vdW-DF-cx predicts that a thin film exposing the (100) face of Rb2CdF2Cl2 (around 9 Å in thickness, indices relative to the ordered structure's axes, outermost Cd exchanged for Zn) has an electron affinity of 2.03 eV.
HSE12s predicts that a (010) slab of ordered Hg0.6Zn0.4Te (Imm2) (11.2 Å thick film) has an electron affinity of 3.89 eV.
r2SCAN meta-GGA gives a (010) film of GaAlN2 (about 8 Å thick, with In for the outermost Ga) an electron affinity of 2.07 eV.
r2SCAN meta-GGA gives a (11-20) slab of HgIn4As4Se (R3m) (8.6 Å thick film) an electron affinity of 4.12 eV.
HSE12 predicts that a (0001) slab of Bi2S3 (bismuth sulphide) (R-3c) (6.2 Å thick film) has an electron affinity of 3.56 eV.
r2SCAN meta-GGA gives the (010) surface of Be2ZnSe3 (Cc) (5.6 Å film) an electron affinity of 3.61 eV.
TASK predicts that a thin film exposing the (110) face of BaPdS2 (roughly 11 angstroms thick) has an electron affinity of 2.45 eV.
r2SCAN+rVV10 gives a (110) slab of AgSnInSe3 (Cmcm) (11.3 Å thick film) an electron affinity of 4.82 eV.
DFT-LDA gives a free-standing 2D crystal of Hf2SnSSe5 (Cm) (1L) an electron affinity of 5.89 eV.
rVV10 predicts that a free-standing 2D crystal of MgCd2Cl6 (C2/m) (1L) has an electron affinity of 4.19 eV.
rev-vdW-DF2 gives a free-standing 2D crystal of Sn3PtS8 (P2/m) (2-layer) an electron affinity of 5.08 eV.
HSE06 hybrid DFT gives a (110) slab of InCu3O2 (Cmce) (11.4 Å thick film) an electron affinity of 3.76 eV.
r2SCAN+rVV10 gives a (100) slab of ZnSiO3 (zinc metasilicate) (Pnma) (9.8 Å thick film) an electron affinity of 3.47 eV.
HSE12 predicts that a (10-11) slab of LaYO3 (lanthanum yttriate) (P6/mmm) (8.1 Å thick film) has an electron affinity of 0.96 eV.
r2SCAN meta-GGA gives a (110) slab of In2Te (C2/m) (8.2 Å thick film) an electron affinity of 4.20 eV.
HISS gives the (010) surface of Bi3SbTe6 (P21/m) (8.6 Å film) an electron affinity of 3.99 eV.
HSE06 hybrid DFT predicts that a (100) slab of Ga3AlP3As (Pmm2) (9.7 Å thick film) has an electron affinity of 4.26 eV.
r2SCAN+D3(BJ) predicts that a free-standing 2D crystal of CaHI (calcium hydride iodide) (P4/nmm) (2-layer) has an electron affinity of 2.61 eV.
r2SCAN+D3(BJ)-ATM predicts that the (100) surface of Zn2AlNO2 (Cmc21) (9.5 Å film) has an electron affinity of 3.29 eV.
DFT (PBEsol) predicts that a sheet of Pt2SSe3 has an electron affinity of 4.39 eV.
r2SCAN meta-GGA gives a (110) slab of Ca2Ni3O8 (C2/m) (10.0 Å thick film) an electron affinity of 4.93 eV.
WC predicts that the (11-20) surface of Ga3B2NP4 (R3m) (3.4 Å film) has an electron affinity of 3.82 eV.
MS-PBEl predicts that the (100) surface of Cu2SiSSe2 (Cmc21) (17.0 Å film) has an electron affinity of 3.41 eV.
HSE12 predicts that a (010) slab of Ba2Y2O5 (C2/m) (8.5 Å thick film) has an electron affinity of 0.82 eV.